Simulation summary

At the r2SCAN's bands fitted to HSE06's (with spin-orbit coupling) level, stannite Cu2ZnSiTe4 (I-42m) (temperature: 600, bands: hse06, carriers: holes, doping: 19) shows a band gap of the bands used, in HSE06 with spin-orbit coupling of 0.83 eV. According to r2SCAN, the MoTi2C2N(10-17) surface (#166) has a surface energy of 2.39 J/m². At the PBEsol level, intermetallic NdZn3Pb (#107) shows a bulk modulus of 70 GPa. At the DD-r2SCANH with spin-orbit coupling level, GaIrSe3 (gallium iridium selenide) (#160) shows an excess of the least direct gap over the band gap by DD-r2SCANH of 0.42 eV. According to r2SCAN, RbMn4O8 (rubidium manganese oxide) (#12) has a shear modulus of 63 GPa and a Young's modulus of 166 GPa. According to vdW-DF-cx, TiNb3S8 (titanium niobium sulfide) (#10) has a volume of 18.5 Å³ per atom. According to r2SCAN+rVV10, Cu3Mg2Li3Ge2Si (#44) has a net moment of 0.00 μB per atom. According to r2SCAN, CsAsOF2 (#19) has a bulk modulus of 21 GPa.